Calculated properties

According to r²SCAN+rVV10, a surface Si atom (bonded to 3 N, and to O of the adsorbate; 0.2 Å below the adsorbate-free surface's top heavy atom) beside intact adsorbed HCOOH on β-Si₃N₄ (0001) surface without adsorbates (coverage 0.67 per nm²) (remark: the surface is metastable, as it has a lower form; at best metastable, as a reacted form is lower) has a minimum Si–N bond length of 1.63 Å, a longest Si–N bond of 1.83 Å and a Si–O bond length to the adsorbate of 1.65 Å. At the one-shot HSE06 on r²SCAN+rVV10 orbitals and geometries level, a freestanding (100)-oriented Hf₀.₅Zr₀.₅O₂ thin film 6 cation layers thick, cut from the ferroelectric orthorhombic Pca2_1 phase (polar axis c, Hf and Zr in alternate planes, 1×2 cell, bare, doped with 2 Dy for Hf and 1 O vacancy per 51 Å² cell, dopants in the second cation layer at the face with the lower vacuum level before doping) (remark: the same calculation in r2SCAN+rVV10 missed its lab check; the doped film is only metastable; the doped film is only metastable with the dopants in the middle; includes a rearrangement of a face with the dopants in the middle) shows a ΔE_seg(Dy) relative to the middle of the film, < 0 if favorable of -0.042 eV per Dy. At the r2SCAN level, an extra F atom in amorphous Ta75Si25 (mean over cells, without zero-point energy) (remark: not checked against measurements; a most stable site has a host atom moved to another place, and a lower one may have been missed; for H in metallic glasses such barriers are mostly above the measured ones; a learned potential made the glass) shows a diffusion barrier of 1.65 eV. At the HSE06 level, the hydrogen interstitial (H_i) in the vicinity of the bixbyite In₂O₃(001)–amorphous Al₂O₃ interface (0.6 Å into the amorphous Al2O3 from interface 2, bonded to 1 O at charge +1, bonded to 2 Al at charge -1) (remark: one site in one model; a metastable level; its depth differs with its charge; this method missed its lab check) shows a charge-transition level (0/-1) above the valence band edge of bixbyite In₂O₃ of 2.22 eV, a transition level below conduction band of bixbyite In2O3 (0/-1) of 0.39 eV, an Et − Ev (0/-1), a-Al₂O₃ of 1.77 eV and a (0/-1) charge transition level below the CBM of amorphous Al₂O₃ of 3.67 eV. At the PBEsol ΔSCF on r²SCAN+rVV10 geometries level, an F atom (bonded to B) of intact adsorbed BF3 on clean AlN(101̄0) (coverage 1.08 per nm²) (remark: its lab check passed, but had no case like this; at best metastable, as a reacted form is lower; a bond of the surface opens) shows a F 1s core ionization energy (relative to the vacuum level of the surface with no adsorbate, calibrated using one experimental peak) of 691.09 eV. According to binary-encounter-Bethe (BEB) theory on G0W0 levels//ωB97X-D3(BJ), gaseous P(SH)2 (name: bis(sulfanyl)phosphorus) (remark: not checked against measurements) has a ⟨σ_ion v⟩ for Maxwellian electrons at kT_e = 2 eV of 7.1e-16 m³/s, a ⟨σ_ion v⟩ for Maxwellian electrons at kT_e = 3 eV of 4.6e-15 m³/s, a ⟨σ_ion v⟩ for Maxwellian electrons at kT_e = 5 eV of 2.4e-14 m³/s and a ⟨σ_ion v⟩ for Maxwellian electrons at kT_e = 10 eV of 1.1e-13 m³/s. According to rev-vdW-DF2, the reaction Ir(cyclo[CCHCHCHCH])* → Ir* + cyclo[CCHCHCHCH]* on Si-terminated IrSi(011) (axes b < a < c) precovered with 15.3 Si per nm² (1.57 nm² cell) (remark: this method missed its lab check on clean surfaces' barriers; the surface itself rearranges; an adsorbed state may be short-lived; the saddle has no imaginary mode on a rigid slab; the layer is metastable) has a transition-state energy relative to the separately adsorbed products of 1.51 eV. At the r²SCAN+rVV10 level, wz-AlN:Be,Si with 8.33% Be and 8.33% Si as percentages of all cation sites (stress-free, one quasi-random Al40Be4Si4N48 cell, uniform polarization reversal through the layered hexagonal structure) (remark: not checked against measurements) shows a ferroelectric switching energy barrier of 241.5 meV per formula unit, an energy of the polarization-reversed state with respect to the starting state, for a fixed dopant arrangement of -2.1 meV per formula unit and a half the switched polarization along c of 137.8 μC/cm2. According to rev-vdW-DF2, the band of the C-H stretch of CH3 bonded to C (the higher in wavenumber of 2 such; one mode per cell) at the reacting site after the step ZnEt2 → ZnEt* + Et* on bare Mo(110) (1.1 nm² cell) (remark: the product may have lower forms) has an average interatomic distance in the bonds that stretch of 1.100 Å. At the HSE06-D3(BJ)//r²SCAN+rVV10 level, the reaction Y-O-H* + TiCl4 → Y-O-TiCl3* + HCl (next cycle's ligand exchange; following O-H* + YCp3 → O-Y(C5H5)2* + CpH and then O-Y(C5H5)2* + H2O → O-Y(C5H5)(OH)* + CpH and then O-Y(C5H5)(OH)* + H2O → O-Y(OH)2* + CpH; the grafted Y is bonded to three O and one OH of the surface) on α-cristobalite SiO2(101) with 4.9 single silanols per nm² (1.63 nm² cell) (remark: r2SCAN+rVV10 missed its lab check on barriers; a surface group had already gained or lost an atom, unlike in the equation; the starting fragment isn't quite the equation's) shows an Ea (from the adsorbed state) of 0.87 eV, an energy of the transition state with respect to the infinitely separated reactants of -1.21 eV, an activation barrier for the reverse reaction, starting from the adsorbed products of 0.30 eV and an effective barrier with desorption included (largest climb from any state to a later one along the reaction path) of 0.96 eV. At the RPBE//r²SCAN+rVV10 level, the reaction In* + 3 F* + 2 Hacnac(g) → In vacancy + InF(acnac)2(g) + 2 HF(g) (acnac = 4-iminopent-2-en-2-olate) at a top In atom (originally bonded to 6 F) on (011̄2) surface of InF₃ (1.17 nm² cell) (remark: r2SCAN+rVV10 missed its lab check on which materials etch) shows an overall reaction energy per removed atom of 2.72 eV. At the HSE06 level, Al on Si's site next to Al on Si's site in 3C-SiC (F-43m) (3C polytype, charge -1, spin 1/2, about C2v symmetry, nucleus: C with 4 Si at 1.87 to 1.89 Å, 3.0 Å from the atom with the most spin, mean of 4 alike) shows a ¹³C isotropic hyperfine parameter a_iso of 2.77 MHz, a dipolar part of the ¹³C hyperfine interaction, (A∥ − A_iso)/2 of 2.81 MHz, an atomic spin population (Voronoi partitioning) of 0.023 electrons, a l = 0 projected spin population in the atom's PAW sphere of 0.001 electrons and a PAW-sphere p spin population of the atom of 0.015 electrons. At the PBEsol on r²SCAN geometries level, W diffusing by the vacancy mechanism in ScAl (Pm3̄m) (starting from W on Sc's site and a vacancy of Sc, whose lowest pair has W moved to Al's site) (remark: not checked against measurements; the host rearranges differently round the pair and the lone vacancy) shows a vacancy–solute binding energy, positive for attraction of 0.72 eV. At the HSE06 level, a Ge dopant on a S site in galena (PbS) (Fm3̄m) (with the pure elements as reservoirs) (remark: a lower state may be missing; not checked against measurements) shows an E_form (EF at midgap) of 2.85 eV, a stable charge state q at midgap EF of -2 e, a formation energy at the VBM for charge state -1 of 3.49 eV and a formation energy at the VBM for charge state -2 of 3.65 eV. According to r²SCAN molecular dynamics, the recoil ejection of As from the surface of clean InAs(110) surface (kick along the outward normal to the As atom, which has 3 As-In bonds to the surface and is outermost, 1.57 nm² cell at 0 K, one trajectory after a recoil of 6.863 eV) has a potential energy gained by the system at time 13.93 fs of 0.78 eV, a potential energy gained by the system at time 25.8 fs of 1.98 eV, a potential energy gained by the system at time 42.39 fs of 3.34 eV, a potential energy gained by the system at time 62.58 fs of 4.11 eV, a potential energy gained by the system at time 86.14 fs of 4.58 eV and a potential energy gained by the system at time 112.88 fs of 4.83 eV. According to r²SCAN+rVV10, a gain peak (mostly the Si-H stretch of SiH bonded to three Si; the lower in wavenumber of 2 such) in the infrared difference spectrum (after less before, reacting groups only, field normal to the surface, 20 cm-1 line width) of the step Si-H* + CoCp2 → Si-C5H5* + CoH(C5H5) on Si(100)-(2×1) with the dangling bond of each dimer atom saturated by H (1.2 nm² cell) (remark: the product may have lower forms) has a vibrational frequency in the harmonic approximation of 2183 cm⁻¹. According to harmonic transition-state theory on RPBE//rev-vdW-DF2, the H-transfer step from adsorbed CH₂CCH to the Rh(100) surface, CH₂CCH* → CHCCH* + H* has a log₁₀ of the forward rate constant kf (s⁻¹) at 200 °C of 4.9, a log₁₀ of the forward rate constant kf (s⁻¹) at 300 °C of 6.4, a log₁₀ of the forward rate constant kf (s⁻¹) at 400 °C of 7.4 and a log10 of the backward rate constant in site⁻¹ s⁻¹ at 300 °C and unit coverages of 7.5. At the r²SCAN molecular dynamics level, the recoil ejection of HfCl2 from the surface of rearranged form of bare monoclinic HfO2(001), then modified (O replaced by 2 Cl: 2.8 per nm²) (kick along the outward normal to the group HfCl2 as a whole with ligands that it shared with its neighbours, which has 3 Hf-O and 2 Cl-Hf bonds to the surface and whose Hf lies 2.27 Å below the highest atom, 1.06 nm² cell at 0 K, one trajectory after a recoil of 11.56 eV, the departing fragment being the kicked atoms with any ligands that hung on them, less any that have broken away) (remark: may be off, as the trajectory didn't conserve energy well) shows a spin moment integrated in the departing fragment's atomic spheres at 245.04 fs of 0.00 μ_B and a spin moment integrated in the departing fragment's atomic spheres at 317.03 fs of 0.00 μ_B. According to r²SCAN+rVV10//rev-vdW-DF2, the reaction Ru(Me-amd)2(CO)2* → Ru(Me-amd)2(CO)* + CO* on Ru(0001) precovered with 1.3 Me-amd per nm² (1.59 nm² cell, Me-amd: N,N'-dimethylacetamidinate) (remark: the same calculation in rev-vdW-DF2 missed its lab check on clean surfaces' barriers; the search may have missed a lower arrangement of the layer) has an intrinsic activation energy of the surface step, from the adsorbed reactant of 0.25 eV and a transition-state energy relative to the gas-phase reactant of -4.72 eV. According to RPBE//r²SCAN+rVV10, the reaction SiH2* → SiH* + H* (decomposition of an adsorbed fragment; the group's H moves to a surface Si atom that is two bonds from its site) bridging the two atoms of one dimer (Si and Si) on otherwise clean Si0.5Ge0.5(001)-2×1, strained to the lattice of Si (−2.0%) (2.36 nm² cell) (remark: r2SCAN+rVV10 missed its lab check on barriers; one random arrangement of the alloy; the path was followed in a higher electronic state) has an Ea,rev of 0.80 eV. At the r2SCAN level, an In atom (with a share of the trapped electrons; neighbours O at 2.08, 2.15, 2.37 and 2.37 Å; nearest metal In at 2.86 Å; 4.79 Å from the defect) at interstitial H (charge -1; as a hydroxyl; nearest metals Ga at 2.5 Å, Ga at 2.5 Å, Ga at 2.5 Å, Ga at 2.6 Å and In at 2.8 Å) in amorphous In-Ga oxide (In:Ga = 1:2) (remark: such values missed their lab check, which had only other elements; a learned potential made the glass; metals trap two of the electrons, and in HSE06 such forms are almost never as stable as charge +1; includes a lasting rearrangement of the glass) shows a ¹¹⁵In nuclear quadrupole coupling constant (C_Q) of -344 MHz and a ηQ of 0.40. According to r²SCAN+rVV10, MoF₆ adsorption on clean Ia-3 In₂O₃(111) (coverage 0.56 per nm², intact) (remark: partly dissociated, with a bond stretched by over 18%; at best metastable, as a reacted form is lower in r2SCAN+rVV10; a bond of the surface opens) has a surface deformation energy of 1.97 eV, a deformation energy of the adsorbate of 4.29 eV, an adsorbate-surface interaction energy E_int at the adsorbed geometry of -8.39 eV and a nonlocal dispersion contribution to the adsorption energy of -0.40 eV. According to r²SCAN on HSE06 geometries, an In dopant on a Zn site neighboring a N dopant on an O site in wurtzite ZnO (P6₃mc) (charge +1, spin 1/2, about C1 symmetry, nucleus: N with 3 Zn at 1.98 to 2.12 Å and 1 In at 2.07 Å, part of the defect and with the most spin) has a ¹⁴N nuclear quadrupole coupling constant of 4.29 MHz and an atomic spin population (Voronoi partitioning) of 0.590 electrons. At the CCSD(T)//ωB97X-D3(BJ) level, dissociative electron ionisation of an isolated TiF₄(CO) molecule giving neutral TiF₃(CO), F⁺ and 2 outgoing electrons (remark: not checked against measurements) shows a reaction threshold energy from thermochemistry at 0 K of 22.94 eV. According to r²SCAN+rVV10, the etch step SOCl2(g) → Cl (on 1 Ga) + SOCl (on 1 Ga and 1 N) (SOCl2 breaking its S-Cl bond) on clean GaN(101̄0) surface (0.99 nm² cell) (remark: a lower product lies off this path) has a ΔZPE of reaction, from isolated reactants to product of 0.04 eV. According to r²SCAN+rVV10, the polar orthorhombic Pca21 phase of HfO₂ in which lanthanum replaces 12.5% of the cations, filling consecutive cation planes normal to c one at a time, and 3.12% of the oxygen atoms are removed for charge balance (stress-free, Hf28La4O62 cell, single domain, axis 1 the long one and 3 along the polarization as counted from fluorite) (remark: not checked against measurements; the polar phase is strongly distorted) has a stiffness coefficient C44 of 76 GPa, a stiffness coefficient C55 of 71 GPa and a stiffness coefficient C66 of 93 GPa. According to RPBE//rev-vdW-DF2, the reaction Ti(N(CH3)2)4* → Ti(N(CH3)2)3* + N(CH3)2* on Si-terminated C54-TiSi2(111) precovered with 5.5 I per nm² (1.82 nm² cell) (remark: the barrier may be too high, as the path starts above the reactants' lowest state; the layer rearranges into a higher form than its reference, and a lower one may exist; the reactant is unbound in this method, so this means little) has an intrinsic activation energy of the surface step, from the adsorbed reactant of 0.93 eV. According to RPBE//rev-vdW-DF2, the reaction Mo((CH3)3CN)2(N(CH3)2)2* → Mo((CH3)3CN)(N(CH3)2)2* + (CH3)3CN* on Si-terminated Mo5Si3(110) (remark: this method puts whole depositions too far uphill) has a reaction energy for separately adsorbed reactants and products of -0.39 eV. At the rev-vdW-DF2 level, the reaction CN* → C* + N* on Al/Cu-terminated θ-CuAl2(101) (remark: the saddle has no imaginary mode on a rigid slab; the surface itself rearranges) shows a breaking C-N bond distance at the TS of 2.17 Å, a net QTAIM charge on the adsorbate in the transition state of -3.91 e and a zero-point energy correction to the forward activation energy of -0.07 eV. According to LAK on r²SCAN geometries, a Zn atom (bonded to 4 O; 3.21 Å from the defect) at an O vacancy (charge +2; the missing O was bonded to 3 Zn; nearest metals Zn at 2.1 Å, Zn at 2.2 Å, Zn at 2.8 Å, Zn at 2.8 Å and Zn at 3.2 Å) in amorphous InZnO_x (In/Zn = 1/2) (remark: such values missed their lab check; a learned potential made the glass) has a ⁶⁷Zn quadrupolar coupling constant C_Q of 25.9 MHz. According to LAK on r²SCAN geometries, an O atom (bonded to 2 In and 1 Ga; 3.39 Å from the defect) at an O vacancy with one H 4.4 Å away (charge +1; as H on metal; the missing O was bonded to 1 In and 2 Ga; the metals nearest to the vacant site are Ga at 2.1 Å, Ga at 2.5 Å, In at 2.7 Å, In at 3.1 Å and Ga at 3.2 Å) in amorphous InGaO_x (In/Ga = 2/1) (remark: such values missed their lab check; a learned potential made the glass) has a nuclear quadrupole coupling constant C_Q of ¹⁷O of 5.03 MHz. At the LAK on r²SCAN geometries level, an O atom (bonded to 3 Ga; 3.94 Å from the defect) at interstitial H (charge +1; as a hydroxyl; nearest metals Zn at 2.3 Å, Ga at 2.3 Å, Zn at 2.8 Å, Ga at 2.9 Å and Ga at 3.0 Å) in amorphous oxide with a metal composition of In:Ga:Zn = 1:3:2 (remark: such values missed their lab check; a learned potential made the glass; includes a lasting rearrangement of the glass) shows a nuclear quadrupole coupling constant C_Q of ¹⁷O of 6.07 MHz.